surface reaction CH2OH_ads → CHOH_ads + H_ads on C54-type TiSi2(131) terminated by both Si and Ti atoms (axis convention a < b < c) by r²SCAN+rVV10//rev-vdW-DF2 (remark: the same calculation in rev-vdW-DF2 missed its lab check) → forward activation barrier from the adsorbed reactant 0.97 eV
cubic InAl3P4 in P-43m, no. 215, Ar interstitial (Ar_i), atomically ordered alloy by r²SCAN with HSE06 band edges (remark: the carriers may be the host's own; a lower state may be missing) → most positive thermodynamically stable charge state 2 e, lowest stable defect charge state 0.00 e
clean TiN(100), reaction TaCl5 → TaCl4* + Cl* (dissociative adsorption), surface cell area 1.16 nm² by transition-state theory on RPBE//r²SCAN+rVV10 (remark: r2SCAN+rVV10 missed its lab check on barriers) → log10 of the surface reaction rate constant in s⁻¹, starting from the adsorbed state, at 100 °C -1.3, log10 of the surface reaction rate constant in s⁻¹, starting from the adsorbed state, at 200 °C 1.7, log10 of the surface reaction rate constant in s⁻¹, starting from the adsorbed state, at 300 °C 3.6, log10 of the surface reaction rate constant in s⁻¹, starting from the adsorbed state, at 400 °C 5.0
amorphous Ga2O3, O atom (bonded to 3 Ga; 3.68 Å from the defect) at an O vacancy (charge +2; the missing O was bonded to 3 Ga; nearest metals Ga at 1.6 Å, Ga at 2.1 Å, Ga at 2.2 Å, Ga at 3.1 Å and Ga at 3.3 Å) by DFT (r2SCAN) (remark: such values missed their lab check; a learned potential made the glass; includes a lasting rearrangement of the glass) → C_Q(¹⁷O) 6.23 MHz, electric field gradient asymmetry parameter 0.48
monoclinic InGaZnO4 in P2/m, no. 10, Os substitutional on Ga (Os_Ga), Ga and Zn ordered in rows, charge 0, spin 3/2, about Cs symmetry, nucleus: O with 1 Ga at 1.84 Å, 1 Os at 1.96 Å and 1 Zn at 2.03 Å, 1.96 Å from the atom with the most spin, mean of 2 alike by r²SCAN on HSE06 geometries → CQ(¹⁷O) 4.50 MHz, atomic spin population (Voronoi partitioning) 0.188 electrons
2H-MoS2, C–C defect pair (C_S–C_S), 2H polytype, at the measured lattice, charge -2, D3h symmetry, local vibrational mode: the 2nd highest of 4, shared by the defect's C and C, 2-fold degenerate by DFT (r2SCAN) → Δω_harm (¹²C→¹³C at both defect C atoms) -24.8 cm^-1
amorphous Ga-Zn-O with Ga:Zn = 1:2, O atom (bonded to 1 Ga and 3 Zn; 2.84 Å from the defect) at an O vacancy holding one H (charge +1; as H on metal; the missing O was bonded to 1 Ga and 2 Zn; nearest metals Ga at 1.8 Å, Zn at 1.9 Å, Zn at 2.4 Å, Zn at 3.3 Å and Zn at 3.4 Å) by DFT (r2SCAN) (remark: such values missed their lab check; a learned potential made the glass) → C_Q(¹⁷O) -2.48 MHz, electric field gradient asymmetry parameter 0.58
alpha-Al2O3 in R-3c, Ca on Al's site next to N on O's site, charge 0, atom: Ca with 5 O at 2.10 to 2.42 Å and 1 N at 2.21 Å, part of the defect by r²SCAN ΔSCF (remark: such values missed their lab check, which had only other elements) → Ca 2p XPS chemical shift vs. Ca on the Al site (q = -1) 1.13 eV, initial-state contribution to the Ca 2p core-level shift relative to substitutional Ca on the Al site in charge state -1 1.32 eV, final-state contribution to the Ca 2p core-level shift relative to Ca on the Al site in charge state -1 -0.19 eV
hexagonal Pd2Si in P-62m, no. 189, vacancy-mediated Nb diffusion, Pd-site substitutional–vacancy pair, vacancy also on the Pd site by optB86b-vdW on r²SCAN geometries (remark: not checked against measurements) → vacancy–solute binding energy, positive for attraction 0.19 eV
gas-phase dissociative electron attachment e⁻ + SiI(NMe2)2 → SiI(NMe2) + NMe2⁻ by CCSD(T)//ωB97X-D3(BJ) (remark: not checked against measurements) → 0 K thermochemical threshold energy 1.52 eV
Ti5Si3 in P63/mcm, Ca migration by the vacancy mechanism, on Ti's site, paired with a vacancy of Ti by optB86b-vdW on r²SCAN geometries (remark: not checked against measurements; an upper bound; activation energies built on it missed their lab check) → migration energy along [001] 2.75 eV, Em (3D), upper bound 3.82 eV, highest transition-state energy among the impurity hops, referenced to the ground-state impurity–vacancy complex 1.16 eV
monoclinic ZrO2 in P21/c, no. 14, C–Nb defect pair (C_O–Nb_Zr), charge 0, spin 1/2, on the O site with 4 Zr at a mean 2.21 Å, about C1 symmetry, nucleus: Zr with 6 O at 2.04 to 2.32 Å and 1 C at 2.27 Å, 2.27 Å from the atom with the most spin by DD-PBE0 on HSE06 geometries (remark: not checked against measurements; this charge is never the stable one) → e²qQ/h (⁹¹Zr) -26.7 MHz